DFT results

r2SCAN shifted to the HSE06 gap gives BaSrAg2Se2F2 (space group P4mm) a theoretical energy difference ΔE (absorption onset minus band gap) of 0.03 eV, a direct optical absorption onset E$_{onset}$ at 10 μm⁻¹ of 3.61 eV, an α$_{direct}$ at λ = 589 nm of 0.00 per μm and a η$_{max}$ of an ideal 0.5 μm thick solar cell (direct transitions only) of 18.5 %.